H-covered Si(001)-2×1, band of the rock of SiH2 bonded to two Si (mixed with the rock of GeH2 bonded to two Si; one mode per cell) at the reacting site before the step H* + H* → H2(g) (with one atom from each of two neighbouring top atoms that aren't dimerised (SiH-H and GeH-H); each site atom also has an outer H), 2.4 nm² cell by rev-vdW-DF2 (remark: not checked against measurements; less sure, as it couples to atoms that were held) → IIR per cell (E ⊥ surface) 0.1 km/mol
α-cristobalite SiO2(101) with 4.9 NH2 per nm², band of the rock of CH3 bonded to C (the 2nd highest in wavenumber of 4 such; 3 modes per cell) at the reacting site after the step N-H* + Hf(NEtMe)4 → N-Hf(NEtMe)3* + HNEtMe, 1.6 nm² cell by PBEsol (remark: not checked against measurements; one of several forms of this termination; the product may have lower forms) → IIR per cell (E ⊥ surface) 1.2 km/mol